DFT results

| formula | space group | theory | result |
|---|---|---|---|
| Pd2PtHf | P4/mmm, No. 123 | MACE-MPA-0 (machine-learned potential) | shear modulus (Hill average) 102.4 GPa; Young's modulus (Hill average) 265.9 GPa; elastic constant C11 344.9 GPa; elastic constant C12 163.8 GPa; elastic constant C13 161.2 GPa; elastic constant C33 312.7 GPa |
| CaAsH | P2_1/m, No. 11 | DFT-PBEsol | shear modulus (Hill average) 25.43 GPa; Young's modulus (Hill average) 63.58 GPa; Poisson's ratio (Hill average) 0.250; longitudinal speed of sound in a polycrystal 4.666 km/s; transverse speed of sound in a polycrystal 2.693 km/s; elastic Debye temperature 337.7 K |
| Ga2ZnMgBa | I-4m2, No. 119 | MACE-MPA-0 (machine-learned potential) | shear modulus (Hill average) 22.17 GPa; Young's modulus (Hill average) 55.30 GPa; elastic constant C11 64.90 GPa; elastic constant C12 17.23 GPa; elastic constant C13 28.57 GPa; elastic constant C33 49.63 GPa |
| GaAl4N5 | Imm2 | DFT-PBEsol | shear modulus (Hill average) 115.7 GPa; Young's modulus (Hill average) 290.5 GPa; Poisson's ratio (Hill average) 0.256; Vickers hardness (empirical estimate) 17.47 GPa; longitudinal speed of sound in a polycrystal 9.555 km/s |
| Pb2MgS2Se | Immm, No. 71 | PET-OMat-S (machine-learned potential) | shear modulus (Hill average) 25.26 GPa; Young's modulus (Hill average) 65.45 GPa; Poisson's ratio (Hill average) 0.295; longitudinal speed of sound in a polycrystal 3.668 km/s; transverse speed of sound in a polycrystal 1.977 km/s; elastic Debye temperature 225.0 K |
| RuTiAs | P-62m, No. 189 | PET-OMat-S (machine-learned potential) | shear modulus (Hill average) 71.16 GPa; Young's modulus (Hill average) 189.4 GPa; elastic constant C11 301.4 GPa; elastic constant C12 135.3 GPa; elastic constant C13 135.3 GPa; elastic constant C33 267.7 GPa |
| half-Heusler IrHfAs | F-43m, No. 216 | PET-OMat-S (machine-learned potential) | shear modulus (Hill average) 56.53 GPa; Young's modulus (Hill average) 152.9 GPa; elastic constant C11 229.3 GPa; elastic constant C12 144.3 GPa; elastic constant C44 68.43 GPa; Poisson's ratio (Hill average) 0.352 |
| TlScK2I6 | R3, No. 146 | PET-OMAD-S (machine-learned potential) | shear modulus (Hill average) 3.88 GPa; Young's modulus (Hill average) 10.51 GPa; elastic constant C11 20.89 GPa; elastic constant C12 12.67 GPa; elastic constant C13 10.74 GPa; elastic constant C33 10.60 GPa |
| AuNiPt4 | P4/mmm, No. 123 | MACE-MPA-0 (machine-learned potential) | shear modulus (Hill average) 57.59 GPa; Young's modulus (Hill average) 158.8 GPa; elastic constant C11 334.1 GPa; elastic constant C12 139.5 GPa; elastic constant C13 188.5 GPa; elastic constant C33 266.5 GPa |
| Na3Ag3Sb2 | R-3m | PET-OMat-S+D3(BJ) (machine-learned potential) | shear modulus (Hill average) 12.25 GPa; Young's modulus (Hill average) 32.63 GPa; elastic constant C11 59.74 GPa; elastic constant C12 24.84 GPa; elastic constant C13 18.65 GPa; elastic constant C33 50.18 GPa |
| ordered AuGa0.5Al0.5O2 | Pmma, No. 51 | DFT-PBEsol | shear modulus (Hill average) 66.42 GPa; Young's modulus (Hill average) 177.8 GPa; Poisson's ratio (Hill average) 0.338; longitudinal speed of sound in a polycrystal 5.212 km/s; transverse speed of sound in a polycrystal 2.577 km/s |
| Sc2LaCs3S6 | Cm, No. 8 | PET-MAD-S 1.6+D3(BJ) (machine-learned potential) | shear modulus (Hill average) 26.73 GPa; Young's modulus (Hill average) 67.37 GPa; highest zone-centre vibration of the computed cell 299.2 cm⁻¹; energy of mixing from CsScS2 and CsLaS2 in the R3m structure 22.07 meV/atom; Poisson's ratio (Hill average) 0.260; longitudinal speed of sound in a polycrystal 4.483 km/s |
| LuYLaF3Br6 | Cm, No. 8 | PET-MAD-S 1.6+D3(BJ) (machine-learned potential) | shear modulus (Hill average) 14.21 GPa; Young's modulus (Hill average) 35.78 GPa; highest zone-centre vibration of the computed cell 502.1 cm⁻¹; energy of mixing from YLu2F3Br6 and La2YF3Br6 in the C2/m structure 4.075 meV/atom; Poisson's ratio (Hill average) 0.259 |
| ordered Sc0.4In0.2Al0.4N | R-3m, No. 166 | PET-MAD-S 1.6 (machine-learned potential) | shear modulus (Hill average) 151.6 GPa; Young's modulus (Hill average) 370.2 GPa; elastic constant C11 438.8 GPa; elastic constant C12 130.4 GPa; elastic constant C13 89.43 GPa; elastic constant C33 492.2 GPa |
| half-Heusler RhTiSb | F-43m, No. 216 | DFT-PBEsol | shear modulus (Hill average) 60.69 GPa; Young's modulus (Hill average) 161.3 GPa; elastic constant C11 230.0 GPa; elastic constant C12 121.1 GPa; elastic constant C44 65.25 GPa; Poisson's ratio (Hill average) 0.329 |
| WPt4Al3 | P4/mmm | PET-OMat-S (machine-learned potential) | shear modulus (Hill average) 66.86 GPa; Young's modulus (Hill average) 181.1 GPa; elastic constant C11 307.9 GPa; elastic constant C12 138.1 GPa; elastic constant C13 175.6 GPa; elastic constant C33 266.9 GPa |